First-principles data

r²SCAN+rVV10 gives P63/mmc V2AlC(0001) on Pbca HfO2(011) a shortest distance across of 1.96 Å and an interface dipole of 1.83 eV.
r²SCAN+rVV10 predicts that RuP2(010) with a Ni(111) overlayer has a shortest distance across of 2.05 Å and an interface dipole of -0.39 eV.
r²SCAN+rVV10 gives Fm-3m Co2MnSn(100) on R-3m KHoS2(10-14) a shortest distance across of 2.34 Å and an interface dipole of 1.38 eV.
r²SCAN+rVV10 gives hexagonal GaN(11-20) with a CuS2(110) overlayer a shortest distance across of 1.75 Å and an interface dipole of 0.33 eV.
r²SCAN+rVV10 gives ZnSe(100) with a SrRuO3(010) overlayer a shortest distance across of 1.90 Å and an interface dipole of 0.58 eV.
r²SCAN+rVV10 gives P-6m2 MoC(10-10) on Pa-3 RuSe2(100) a shortest distance across of 1.87 Å and an interface dipole of 0.96 eV.
r²SCAN+rVV10 gives P63/mmc Tc(10-11) on F-43m ZnS(110) a shortest distance across of 2.29 Å and an interface dipole of 0.71 eV.
r²SCAN+rVV10 predicts that MgTe2(110) with a Sc5Si3(10-10) overlayer has a shortest distance across of 2.73 Å and an interface dipole of -1.03 eV.
r²SCAN+rVV10 gives HfSe2(0001) with a Mo5Si3(110) overlayer a shortest distance across of 2.59 Å and an interface dipole of -0.45 eV.
r²SCAN+rVV10 gives ZnGa2Se4(100) with a Hf(0001) overlayer a shortest distance across of 2.58 Å and an interface dipole of -0.88 eV.
r²SCAN+rVV10 gives AlAs(110) with a TaIr3(110) overlayer a shortest distance across of 2.30 Å and an interface dipole of -0.14 eV.
r²SCAN+rVV10 predicts that P63/mmc Nb2AlC(0001) on P-3m1 Ge2Sb2Te5(0001) has a shortest distance across of 2.73 Å and an interface dipole of 0.45 eV.
r²SCAN+rVV10 predicts that P21/c MoO2(100) on Fd-3m ZnAl2O4(111) has a shortest distance across of 1.76 Å.
r²SCAN+rVV10 gives Sr2Sn(001) with an YB2(10-10) overlayer a shortest distance across of 2.31 Å and an interface dipole of 2.19 eV.
r²SCAN+rVV10 predicts that MgSiAs2(001) with a Nb3Ge(100) overlayer has a shortest distance across of 2.51 Å and an interface dipole of -0.92 eV.
r²SCAN+rVV10 gives InP(110) with a Sc2C(0001) overlayer a shortest distance across of 2.58 Å and an interface dipole of -0.35 eV.